formula & space group & method & result \\
\hline
monoclinic Am3K2O6 & C2/m, No. 12 & HSE06 hybrid DFT & computed band gap Eg 0.12 eV \\
cubic Cu4MnSc & F-43m, No. 216 & r2SCAN meta-GGA & color coordinate L* 79; CIE 1976 a* coordinate 3; CIELAB b* (+ yellow, − blue) 4; chroma C* 5 \\
orthorhombic Au7GaGe2 & Cmmm, No. 65 & r2SCAN meta-GGA & interband ε2 at 0.5 eV 52; interband ε2 at 0.75 eV 37; interband ε2 at 1 eV 43; interband ε2 at 1.25 eV 26; interband ε2 at 1.5 eV 32; interband ε2 at 2 eV 23 \\
triclinic F6FeSr & P-1, No. 2 & r2SCAN+U & E_above_hull 0.0 meV per atom; density ρ 4.24 g/cm^3 \\
orthorhombic Au3Ba2In & Fmmm, No. 69 & r2SCAN meta-GGA & 400–700 nm absorption cross section per volume of a sphere in water in the small-particle limit 36 μm²/μm³; 700–1350 nm absorption cross section per volume of a sphere in water in the small-particle limit 8.9 μm²/μm³ \\
triclinic C6H8Cl2CuN4 & P-1, No. 2 & r2SCAN+rVV10 & E_above_hull 262 meV per atom; cohesion energy 4.47 eV/atom; density ρ 2.07 g/cm^3 \\
hexagonal In2STi6 & P-62m, No. 189 & r2SCAN meta-GGA & E_f -0.53 eV/atom \\
hexagonal GaPdU & P-62m, No. 189 & r2SCAN meta-GGA & computed band gap Eg 0.00 eV \\
YCuZnGa2 & I-4m2 & r2SCAN meta-GGA & electric field gradient (EFG) Vzz at zinc nuclei -1.37 ×10²¹ V/m²; (Vxx − Vyy)/Vzz at the Zn site 0.00; magnitude of CQ(Zn) 4.04 MHz; highest ν_NQR(Zn) 1.21 MHz; electric field gradient (EFG) Vzz at gallium nuclei 2.06 ×10²¹ V/m²; (Vxx − Vyy)/Vzz at the Ga site 0.29 \\
monoclinic C6H8Cl2N4 & C2/c, No. 15 & r2SCAN+rVV10 & electron effective mass along b 20 m_0; electron effective mass m* along a direction tilted 10° from the reciprocal axis a* 20 m_0; effective electron mass at 10° to the c direction 24 m_0 \\
Mn2CoB2 & P4/mbm & r2SCAN meta-GGA & G-modulus 160 GPa; modulus of elasticity in tension 386 GPa; lateral contraction ratio ν 0.21; density ρ 6.97 g/cm^3; bulk modulus 221 GPa; universal anisotropic index 0.34 \\
monoclinic K2NbO12Os3 & C2, No. 5 & HSE06 hybrid DFT & computed direct band gap 1.07 eV \\